Simulation summary

According to PBEsol, quaternary Heusler CrFeCoGa has an elastic constant C12 of 209.0 GPa, an elastic constant C44 of 125.9 GPa, a largest spin moment on one atom of 1.444 μB and a Poisson's ratio (Hill average) of 0.371. According to WC, the barium osmium bismuth oxide Ba₂OsBiO₆ [No. 148] (under an applied pressure of 6 GPa) (remark: not the ground state) has a magnetic moment of 0.30 μB per atom. At the PBEsol level, intermetallic MgPd₂In₃ [No. 191] (remark: without LO-TO splitting) shows a highest zone-center phonon of 244 cm⁻¹. According to r²SCAN, Ca₄PbTeSe₄ [No. 87] has an electron effective mass of 0.45 electron masses. According to r²SCAN, the indium gallium aluminum nitride In₂Ga₃AlN₆ [No. 156] has a lowest optical phonon at the zone centre (negative if imaginary) of 59.00 cm⁻¹, a mean lattice thermal conductivity at 300 K of 73.83 W/(m K), a lattice thermal conductivity across the c axis at 300 K of 89.34 W/(m K) and a mean lattice thermal conductivity at 300 K with a single isotope of each element of 78.68 W/(m K). At the r²SCAN level, Ta₃CrMo₂Co₃Pt₃ [No. 2] (remark: doubtful) shows a Poisson's ratio (Hill average) of 0.298, a longitudinal speed of sound in a polycrystal of 4.778 km/s, a transverse speed of sound in a polycrystal of 2.564 km/s and an elastic Debye temperature of 348.9 K. According to AM05+SOC, intermetallic ZrAuCu [No. 187] has a density of states within about 0.2 eV of the Fermi level of 0.604 states/eV per atom and a mean Fermi velocity of 4.895 10⁵ m/s. At the SevenNet-l3i5 (machine-learned potential) level, Rb₅KSOTe [No. 99] shows a bulk modulus of 12 GPa. According to DD-RSH-CAM+SOC, the silver indium tin oxide AgInSnO₄ [No. 82] has a calculated smallest direct gap of 3.342 eV. At the PBEsol level, the lanthanum aluminum germanide LaAlGe [No. 109] shows a formation energy of -0.74 eV per atom. At the HSE06 level, the strontium carbide SrC₂ [No. 136] shows a calculated smallest direct gap of 3.650 eV. According to TASK, Pb2HgS3 [Cmcm] has a hole mass (harmonic mean over directions) of 0.472 m_e. At the HSE06 level, intermetallic CuAu₂Zn [No. 123] shows a calculated band gap of 0.00 eV. At the PBEsol level, Al₄S₂Te₃Se [No. 1] shows a volume of 27.3 Å³ per atom. According to PBEsol+DMFT, intermetallic MgScNi [No. 107] has a largest lasting moment of a d shell in the paramagnet of 0.047 μB, a largest instantaneous moment of a d shell of 0.960 μB and a mass enhancement of the quasiparticles of 1.099. According to rVV10, orthorhombic Sb₂Se₃ [No. 62] (under biaxial strain of -2% in the (100) plane) has a lowest optical phonon at the zone centre (negative if imaginary) of 10.35 cm⁻¹. According to PBEsol, Cr2CSn [P63/mmc] (on the lattice of V2CSn) has a mean distance to the nearest neighbour of 2.224 Å and a mean distance from the Cr site to its 3 nearest neighbours of 2.002 Å. At the r²SCAN level, intermetallic NbIr₄ [No. 87] shows a density of 19.32 g/cm³, a mean distance to the nearest neighbour of 2.711 Å, a lattice constant a of 6.148 Å, a lattice constant c of 3.919 Å and a mean distance from the Ir site to its 12 nearest neighbours of 2.755 Å. At the r²SCAN level, the cesium calcium thorium selenide Cs₂CaThSe₄ [No. 10] shows a mean electronic relative permittivity of 4.623 and a long-wavelength refractive index (mean over directions) of 2.150. At the HSE06 level, Sr2MnSnO6 [I4/m] (remark: doubtful) shows a hole mass (harmonic mean over directions) of 1.480 m_e. At the r²SCAN+D3(BJ) level, SnCl₃Br [No. 31] shows a lowest optical phonon at the zone centre (negative if imaginary) of 26.11 cm⁻¹. According to PBEsol, LaNb2Ir2 [Fmmm] has a volume of 20.7 Å³ per atom. At the PET-OMat-S (machine-learned potential) level, the magnesium lanthanum platinum phosphide MgLaPt₂P₂ [No. 164] shows a bulk modulus of 105 GPa. At the PET-OMat-S+D3(BJ) (machine-learned potential) level, the calcium cadmium iodide Ca₂CdI₆ [No. 162] shows a volume of 38.2 Å³ per atom.